DFT results

Task: estimate the r2SCAN meta-GGA result for Co3Ti (space group No. 139) (remark: doubtful).
Answer: magnetic moment 0.8 μB/atom

Q: What does HSE06 hybrid DFT give for NiPt3Fe2 (space group No. 123)?
A: The magnetic moment is 1.5 μB/atom.

Task: estimate the HSEsol result for Ti2MoCo (space group P4/mmm).
Answer: magnetic moment 0.1 μB/atom

Task: estimate the BEEF-vdW result for Rh2MnY2 (space group No. 71).
Answer: magnetic moment 0.8 μB/atom

Task: estimate the AM05+U result for CuFeSr2O4 (space group No. 38) (1/1 superlattice).
Answer: magnetic moment 0.6 μB/atom

Q: What does GGA-PBEsol give for Co2Ru3Os3Sc4 (space group No. 166) (2/2 superlattice)?
A: The magnetic moment is 0.1 μB/atom.

Task: estimate the HSE06 hybrid DFT result for TiNi2Pt2 (space group P2/m) (1 + 1 superlattice).
Answer: magnetic moment 0.5 μB/atom

Task: estimate the GGA-PBEsol result for Ni3CoSe2S2 (space group No. 35) (1/1 superlattice).
Answer: magnetic moment 0.2 μB/atom